With r2SCAN molecular dynamics, we obtain for one impact of a neutral 5 eV Cl atom on reconstructed F-terminated amorphous SiO2 (incidence: normal, impact parameters: 0.56 Å (F, 1.4 Å deep) and 0.92 Å (Si, 2.3 Å deep), slab temperature: 0 K, depth origin: topmost host atom, positive downward) (remark: the total energy wasn't well conserved; one trajectory, not a mean; a learned potential made the glass) a projectile kinetic energy at 1.3 fs of 5.05 eV, a projectile kinetic energy at 13.3 fs of 5.04 eV, a projectile kinetic energy at 25.5 fs of 4.29 eV, a projectile kinetic energy at 36.1 fs of 1.76 eV, a projectile kinetic energy at 44.8 fs of 0.63 eV and a projectile kinetic energy at 82.2 fs of 0.58 eV.
With r2SCAN ΔSCF, we obtain for a metal with a share of the trapped electrons at interstitial H (charge -1; with two electrons trapped on metals) in amorphous Ga-Zn oxide (Ga:Zn = 2:1) (remark: not checked against measurements; a learned potential made the glass; without the cell's charged background, about 0.2 eV higher per unit of positive charge; some sites aren't minima in HSE06; most sites include a lasting rearrangement of the glass) a mean Ga 2p core-level binding-energy shift over 39 Ga sites (relative to the Ga mean in the defect-free film) of -0.51 eV, a lowest Ga 2p binding energy shift among 39 Ga sites with respect to the Ga average in the defect-free film of -1.05 eV, a Ga 2p core-level binding energy shift relative to the Ga average in the defect-free film (maximum over 39 sites where the atom is Ga) of 0.01 eV, a Ga 2p ⟨ΔEb⟩ over the 34 sites with bonds to 3 O (zero at the mean Ga binding energy of the film without defects) of -0.52 eV and a Ga 2p ⟨ΔEb⟩ over the 3 sites with bonds to 4 O (zero at the mean Ga binding energy of the film without defects) of -0.42 eV.
With rev-vdW-DF2//r2SCAN+rVV10, we obtain for the reaction O-H* + SiH3(NiPr2) → O-SiH3* + HNiPr2 (first ligand exchange) on α-Al2O3(0001) surface, hydroxylated to 5.1 terminal OH nm⁻² and 5.1 bridging OH nm⁻² (1.37 nm² supercell) (remark: not checked against measurements) an adsorption energy before reaction, E(adsorbed) − E(separated) of -0.62 eV, an energy of reaction between isolated reactants and isolated products of -0.81 eV, a reaction energy excluding product desorption (separated reactants to adsorbed products) of -1.25 eV and an energy needed to release the adsorbed product into the gas phase of 0.44 eV.
Calculations on Re substituting for Nb in amorphous Ni60Nb40 (mean value over the sites sampled) with r2SCAN (remark: not checked against measurements; a learned potential made the glass; only 2 sites gave a value) yield a substitution energy with bulk Re and bulk Nb as reference states of 0.37 eV.